Calculated properties

Crystal  Case  Theory  Largest ∠Cl–B–N [deg]  Minimum bond angle θ(Cl–B–O) [deg]  Largest ∠Cl–B–O [deg]  Nitrogen–boron–oxygen angle [deg]
gaseous BCl2(dmae)⁺  doublet, cation of: dichloro(2-dimethylaminoethoxy)borane  ωB97X-D3(BJ)  116  90  118  103